Simulation summary

We ran LDA on a neutral Sn antisite on the Si site (SnSi) (site 2 of 4) in ordered Si$_{0.5}$Ge$_{0.25}$Sn$_{0.25}$ (No. 25) (relative to the pure elements, supercell of 32 atoms) and found that its energy of formation is 0.15 eV.
We ran r2SCAN on HfTa$_2$Ge$_2$(100) (No. 127) (6.9-Å-thick slab) and found that its workfunction is 4.45 eV.
When Ti2NbCo3 (Imma) is calculated with MVS, the density of states within about 0.4 eV of the Fermi energy is 0.807 states/eV per atom.
When Pd$_2$NiAu(110) (No. 123) (3.9-Å-thick slab) is calculated with HSE12 (remark: doubtful: the cells may be in different spin or electronic states, so their differences needn't come from the stated change), the workfunction is 5.08 eV.